DFT results

r²SCAN run on WMnP2 (space group P6_3/mmc) finished: energy gain of noncollinear order over the lowest collinear state = 0.0 meV per magnetic atom, stabilisation energy of non-collinear magnetic order at fixed crystal structure = 0.0 meV per magnetic atom, energy gain of noncoplanar order over the lowest coplanar or collinear state = 0.0 meV per magnetic atom, E(trial's own order) − E(lowest order found, collinear or not) = 0.0 meV per magnetic atom, net magnetisation per magnetic atom with non-collinear spins allowed = 0.00 Bohr magnetons, net magnetization after relaxing the spin orientations = 0.00 T